Formula & System & Theory & Remark & E$_{seg}$ relative to the middle of the film (negative means favorable) [eV per Zn] \\
\hline
slab model of the monoclinic Hf$_{0.5}$Zr$_{0.5}$O$_2$ (001) surface (P21/c, free-standing, 6 cation layers) & Hf and Zr on alternating planes, 2×1 lateral cell, bare faces, 1 Zn_Hf + 1 V_O in each 53 Å² cell, dopants in the first subsurface cation plane of the face that had the lower vacuum level prior to doping & r²SCAN on r²SCAN+rVV10 geometries & the same calculation in r2SCAN+rVV10 missed its lab check & -0.546 \\